Compound, Space group, Case, Functional, Remark, Result
α-cristobalite SiO2(101) surface with 4.9 single silanol groups/nm², -, "reaction O-BMe2* + NH3 → O-BMe(NH2)* + CH4 (co-reactant's ligand exchange; following O-H* + BMe3 → O-BMe2* + CH4; the grafted B is bonded to one O of the surface), calculated in a cell of 1.63 square nanometers", transition-state theory on RPBE//r2SCAN+rVV10, r2SCAN+rVV10 missed its lab check on barriers, log10 of the pseudo-first-order rate constant (s⁻¹) for reaction of a free site with the gas at 1 Torr and 100 °C -15.6; log10 of the pseudo-first-order rate constant (s⁻¹) for reaction of a free site with the gas at 1 Torr and 200 °C -12.5; log10 of the pseudo-first-order rate constant (s⁻¹) for reaction of a free site with the gas at 1 Torr and 300 °C -10.4; log10 of the pseudo-first-order rate constant (s⁻¹) for reaction of a free site with the gas at 1 Torr and 400 °C -9.0; decadic logarithm of the unimolecular rate constant (s⁻¹) for reaction of the adsorbed complex at 100 °C -8.7; decadic logarithm of the unimolecular rate constant (s⁻¹) for reaction of the adsorbed complex at 200 °C -4.4
α-alumina, "R-3c, rhombohedral", "Ca–Cu defect pair (Ca_Al–Cu_i), charge +1, spin 1/2, about C1 symmetry, nucleus: O with 1 Cu at 1.86 Å, 3 Al at 1.87 to 2.08 Å and 1 Ca at 2.31 Å, 1.86 Å from the atom with the most spin", r2SCAN on HSE06 geometries, in a test radical the isotropic part was over 25% off the all-electron value, "isotropic hyperfine interaction with the oxygen-17 nucleus -41.7 MHz; axial component of the ¹⁷O hyperfine tensor, (A∥ − A_iso)/2 -23.0 MHz"
zincblende silicon carbide, -, "W incorporated on the Si sublattice (W_Si), M_tot = 0 μ_B at q = +2, M_tot = 1 μ_B at q = +1", HSE06, such values missed their lab check, "ΔE_rel at q = +2, initial geometry q = +1 0.33 eV; mean number of phonons emitted (Huang–Rhys factor) on relaxing in charge state +2 from the charge +1 geometry 3.8; effective phonon energy ħΩ in charge state +2, along the +2/+1 configuration coordinate 78 meV; ΔE_rel at q = +1, initial geometry q = +2 0.32 eV; mean number of phonons emitted (Huang–Rhys factor) on relaxing in charge state +1 from the charge +2 geometry 3.8; effective phonon energy ħΩ in charge state +1, along the +2/+1 configuration coordinate 77 meV"
monoclinic gallium oxide, -, "Ca–vacancy defect pair (Ca_Ga–V_O), charge +3, spin 1, on the Ga site with 4 O at a mean 1.84 Å and the O site with 3 Ga at a mean 1.91 Å, about C1 symmetry, nucleus: Ga with 6 O at 1.92 to 2.07 Å, 2.07 Å from the atom with the most spin, mean of 2 alike", r2SCAN on HSE06 geometries, "the sign means little, as η is near 1", nuclear quadrupole coupling constant (NQCC) of gallium-69 -12.8 MHz
bilayer of BiTeI (I-Bi-Te from the bottom) on BiTeI (Te-Bi-I from the bottom) in AbC BcA stacking, -, "registry given bottom first, anions in caps", optB86b-vdW, not checked against measurements, interlayer shear frequency ω_S in the rigid-layer model 10.1 cm⁻¹; interlayer breathing mode frequency in the rigid-layer approximation 21.0 cm⁻¹
clean (111) surface of gold, -, "Cl atom (in Cl3Ti; bonded to Ti; one of 3 alike) of the adsorbed product of the step TiCl4 → TiCl3* + Cl*, surface coverage 0.86 nm⁻²", r2SCAN ΔSCF on r2SCAN+rVV10 geometries, "its lab check passed, but had no case like this; the real surface's full reconstruction is left out; the product may have lower forms", BE(Cl 2p3/2) relative to the Fermi edge with single-line experimental calibration 198.19 eV
amorphous indium gallium oxide with an atomic In:Ga ratio of 1:1, -, "Ga atom (bonded to 4 O; 3.22 Å from the defect) at interstitial H (charge -1; as H on metal; nearest metals In at 1.8 Å, In at 2.2 Å, In at 2.5 Å, Ga at 3.0 Å and Ga at 3.2 Å)", r2SCAN, "such values missed their lab check; a learned potential made the glass; usually not the lowest form at this charge; the sign means little, as η is near 1", C_Q(⁷¹Ga) 13.8 MHz; asymmetry η_Q of the quadrupole coupling tensor 0.93
"dissociation of adsorbed Al(CH3)2Cl into adsorbed Al(CH3)Cl and CH3 on Cl-precovered, Al-terminated θ-CuAl2(001) (8.2 Cl/nm²)", -, 1.46 nm² of surface per periodic cell, harmonic transition-state theory on rev-vdW-DF2, "this method missed its lab check on clean surfaces' barriers; the surface itself rearranges; the layer rearranges into a higher form than its reference, and a lower one may exist; only an estimate, as no saddle converged; may be too fast, as any rise to the separated fragments isn't counted", "log10(k_f/s⁻¹) at 200 °C -10.5; log10(k_f/s⁻¹) at 300 °C -7.0; log10(k_f/s⁻¹) at 400 °C -4.6; log10 γ (reaction probability per gas-phase collision with the surface, no blocking by the layer, 300 °C) -20.4"
SiH2I2 adsorbed on the clean GaAs(110) surface, -, "coverage 0.74 per nm², reacted: split into SiH2I (on As) and I (on Ga), 1 I-Si bond opened", r2SCAN+rVV10, this method missed its lab check; other products may be lower, reactive adsorption energy relative to the gas-phase molecule (negative = exothermic) -1.70 eV
adsorbate-free Ir(111), -, "reaction TiCl4 → TiCl3* + Cl* (dissociative adsorption), cell cross-section 1.02 nm² parallel to the surface", r2SCAN+rVV10, -, d(Ti–Cl) at the TS (bond cleaved) 3.08 Å; minimum possible magnitude of the imaginary frequency at the saddle point 80 cm⁻¹
Zn2SnO4 (P4122) with 6.25% Ga substitution for Zn (1.5×10²¹ cm⁻³), -, "dopants: neutral and periodic, site neighbors: 6 O, lattice: undoped r2SCAN, site symmetry: 2, SOC: off", TASK on r2SCAN geometries, "the same calculation in HSE06 missed its lab check; another form is close in energy, and other methods may prefer it", computed energy gap change of the dopant-free host with an equal number of excess electrons in a homogeneous neutralizing background -0.055 eV; optical bandgap increase of the undoped host with as many excess electrons in a homogeneous neutralizing background 1.244 eV; optical effective mass m*_opt of the dopant-free host with as many extra electrons and a uniform neutralizing background 0.481 m0; bare free-carrier plasmon energy of the impurity-free host with the same number of added electrons in jellium 2.10 eV
silver, "Fm-3m, cubic", "substitutional Ru on the Ag site at the 1/2⟨110⟩ edge dislocation, b = 1/2⟨110⟩, line direction ⟨112⟩, slip plane (111), defect spacing of 9.9 Å along the line", r2SCAN on PBEsol geometries, this method missed its lab check; relaxed with another moment than this method's, "E_b to the dislocation, positive if attractive -0.03 eV"
splitting of RuCl2(CO)3* into RuCl2(CO)2* and CO* on the aluminum-terminated (100) face of RuAl already carrying 13.0 adsorbed hydrogen atoms per square nanometer, -, 1.07 nm² of surface per periodic cell, harmonic transition-state theory on rev-vdW-DF2, "this method missed its lab check on clean surfaces' barriers; the barrier may be too high, as the path starts above the reactants' lowest state; the layer rearranges into a higher form than its reference, and a lower one may exist; any barrier to entering the layer is left out; may be too fast, as any rise to the separated fragments isn't counted", "log10 γ (reaction probability per gas-phase collision with the surface, no blocking by the layer, 300 °C) 0.0"
"Si-O bond breaking by H2F3⁻ (aqueous, SiO_xN_y cluster model Si(NH2)3-OSiH3)", -, "3 extra explicit H2O, [etchant] = 1 M, associative pathway", LC-ωPBE-D3(BJ)/SMD//B3LYP-D4, this method missed its lab check, "relative Gibbs energy of intermediate 3 (adduct, 25 °C, separated reactants = 0) -52.3 kJ/mol; ΔG‡ of TS4 measured from the separated reactants at 25 °C (Si–O scission and H transfer) -2.0 kJ/mol; ΔG of the product complex vs. separated reactants (25 °C) -45.9 kJ/mol"
"AlN (wurtzite), Si content 6.25% of cation sites, compensating cation vacancies 2.08% of cation sites", -, "(0001) epitaxial film, biaxial strain of -1%, alloy modelled by one Al44Si3N48 SQS, spatially uniform P reversal passing through hexagonal BN-like layers", r2SCAN+rVV10, -, volume per cation site (TS) 18.26 Å^3; saddle-point c/a ratio 1.466; computed energy band gap (at the transition state) 3.95 eV
*NH2NH → *NHNH + *H over Rh(100), -, -, rev-vdW-DF2, this method missed its lab check, reaction barrier measured from the adsorbed reactant 0.62 eV
silicon-I, -, "As–Pt defect pair (As_Si–Pt_Si), M_tot = 0 μ_B at q = +1, M_tot = 1 μ_B at q = 0", HSE06, -, ΔQ in the one-dimensional configuration coordinate diagram (+1/0) 1.63 amu^½ Å; largest atomic displacement between the +1 and 0 charge states 0.11 Å
"reactant-side complex (gas-phase ligand exchange, HfH3I + SiH4 → HfH4 + SiH3I)", -, S = 0, ωB97X-D3(BJ), -, entropy change from the isolated reactants at 298 K and 1 bar -128.6 J/(mol K); internuclear distance R(Hf–Si) of the additional bond between the two reactant fragments 2.82 Å; MBO of the extra Hf–Si bond between the two reactants 0.40; internuclear distance R(Hf–H) of the additional bond between the two reactant fragments 2.24 Å; MBO of the extra Hf–H bond between the two reactants 0.16; Hirshfeld partial charge summed over the first reactant's atoms -0.18 e
gas-phase electron-impact dissociative ionization e + MnI(CO)3 → Mn(CO)3⁺ + I + 2e, -, -, CCSD(T)//ωB97X-D3(BJ), not checked against measurements; some of this molecule's thresholds have a large triples correction; a ground state's spin is unsure, thermochemical threshold E_th(0 K) 9.85 eV
bilayer of GaSe-type Ga2SSe (Se-Ga-Ga-S from the bottom) on HfS2 in AbC AbbA stacking, -, "anion positions in capital letters, lowest plane first, strained to remove the lattice mismatch", HSE06-D3(BJ) on r2SCAN+rVV10 geometries, not checked against measurements, ΔV (top vacuum − bottom vacuum) -202.5 mV
Ni2Al3, "P-3m1, trigonal", "vacancy-mediated migration of vanadium, substitutional on the Ni site, paired with V_Ni", optB86b-vdW on r2SCAN geometries, not checked against measurements; an upper bound; activation energies built on it missed their lab check, "activation energy for migration within the (001) plane 2.36 eV; upper bound on the barrier to 3D long-range migration, E_m 3.14 eV; E_saddle,max (solute hops) − E_min (solute–vacancy pair) 1.81 eV"
gaseous Si(CH2tBu)Cl3, -, name: trichloro(neopentyl)silane, binary-encounter-Bethe (BEB) theory on Hartree-Fock orbitals with an ωB97M-V threshold, this method missed its lab check, total electron ionization (EI) cross-section maximum 24.0 Å²
the gas-phase protolysis VOCl3 + HN(CH3)2 → VO(N(CH3)2)Cl2 + HCl, -, -, transition-state theory with Eckart tunneling on r2SCAN-D4//ωB97X-D3(BJ), the same calculation in ωB97M-V missed its lab check on rates, common logarithm of the high-pressure limiting rate coefficient in cm³ molecule⁻¹ s⁻¹ at 100 °C -17.3; common logarithm of the high-pressure limiting rate coefficient in cm³ molecule⁻¹ s⁻¹ at 200 °C -16.7; common logarithm of the high-pressure limiting rate coefficient in cm³ molecule⁻¹ s⁻¹ at 300 °C -16.2; common logarithm of the high-pressure limiting rate coefficient in cm³ molecule⁻¹ s⁻¹ at 400 °C -15.9
cubic gallium phosphide, -, "Au incorporated on the Ga sublattice (Au_Ga), lowest-energy structure taken separately for each charge", r2SCAN, not checked against measurements, (−1/−2) defect level above the top of the valence band 0.83 eV; pressure coefficient of ε(-1/-2) − E_V 5 meV/GPa; pressure coefficient of E_C − ε(-1/-2) -24 meV/GPa
an O vacancy near the interface of amorphous La2O3 on amorphous HfO2, -, "0.5 Å into the amorphous La2O3 from interface 1, total charge 0, reaction: the O vacancy + H2 → 2 H on its cations", r2SCAN, one path at one site in one model; the H2 is bound to the site; not checked against measurements, E_FS relative to neutral site + H2(g) -2.12 eV
amorphous HfO2 with 6.7 OH per nm², -, "surface Hf atom (bonded to 6 O, and to Cl of the adsorbate; 3.1 Å below the adsorbate-free surface's top heavy atom) beside intact adsorbed SnCl4, coverage 0.84 per nm²", PBEsol ΔSCF on r2SCAN+rVV10 geometries, "its lab check passed, but had no case like this; one small patch, and a learned potential made the glass; its calibration, in a metal, may not carry over; less sure for a transition metal in a compound", binding energy E_b of the hafnium 4f7/2 level with respect to the vacuum level of the surface without adsorbates (calibrated to one measured line) 20.69 eV
adsorbate-free CoSi2(111) cut to expose an intact Si-Co-Si sandwich layer, -, "surface Si atom (bonded to 3 Co and 3 Si, and to Br of the adsorbate; 0.1 Å below the adsorbate-free surface's top heavy atom; one of 2 alike) beside reacted SiBr4 (split into Br2Si (on Co and Si) and 2 × Br (on Co and Si)), surface coverage 0.91 nm⁻²", r2SCAN+rVV10, other products may be lower, shortest Si–Co bond 2.21 Å; distance from Si to its farthest bonded Co neighbor 2.34 Å; shortest Si–Si bond 2.56 Å; largest bond length d(Si–Si) 2.61 Å; substrate–adsorbate bond distance d(Si–Br) 2.35 Å
β-silicon nitride, "P63/m, hexagonal", "Ti–vacancy defect pair (Ti_Si–V_N), N site, CN = 3 (Si), d_avg = 1.74 Å, M = 0 μB (q = -1), 1 μB (q = -2), metastable at q = -1", r2SCAN, this method missed its lab check, (−1/−2) defect level above the top of the valence band 3.24 eV; (−1/−2) defect level below the bottom of the conduction band 1.75 eV
ordered Hf0.5Zr0.5O2, "Pc, monoclinic", "Ga–vacancy defect pair (Ga_Hf–V_O), polar orthorhombic phase, Hf and Zr in alternate (001) planes, charge +2, spin 1/2, on the O site with 2 Hf and 1 Zr at a mean 2.11 Å, about C1 symmetry, nucleus: Ga with 5 O at 1.88 to 2.12 Å, part of the defect, 2.01 Å from the atom with the most spin", DD-PBE0 on HSE06 geometries, -, Voronoi atomic spin population ρ -0.009 electrons
amorphous In-Ga-Zn oxide (In:Ga:Zn = 5:1:6), -, "Zn atom (bonded to 4 O at 1.89 to 2.08 Å), defect-free, quenched sample 6", r2SCAN, such values missed their lab check; a learned potential made the glass, C_Q(⁶⁷Zn) 17.4 MHz; asymmetry η_Q of the quadrupole coupling tensor 0.86
elementary step Si2H6(ads) + I(ads) → SiH3SiH2(ads) + HI(ads) on tetragonal MoSi2(112) (Si termination) precovered with 5.6 I nm⁻², -, 1.24 nm² of surface per periodic cell, harmonic transition-state theory on r2SCAN+rVV10//rev-vdW-DF2, "the same calculation in rev-vdW-DF2 missed its lab check on clean surfaces' barriers; the surface itself rearranges; the layer rearranges into a higher form than its reference, and a lower one may exist; the search may have missed a lower arrangement of the layer", "base-10 logarithm of the per-site forward rate constant in s⁻¹ at 200 °C and unit coverages -1.5; base-10 logarithm of the per-site forward rate constant in s⁻¹ at 300 °C and unit coverages 0.9; base-10 logarithm of the per-site forward rate constant in s⁻¹ at 400 °C and unit coverages 2.5; log₁₀(k_−1/s⁻¹), reverse step, per site with θ = 1 for each reacting adsorbate, T = 300 °C 3.8"
amorphous-phase GeO2, -, "reaction Ge-O + CH3OH → Ge-OCH3 + H-O of one molecule with one Ge-O bond, scission of one 1.77 Å bond chosen for its low-energy product, with 4 O around the attacked germanium and 2 Ge subtending 111° at the leaving oxygen", r2SCAN+rVV10, not checked against measurements; a learned potential made the glass; other bonds change too, energy of the molecular precursor state relative to the gas-phase molecule plus the empty glass -1.05 eV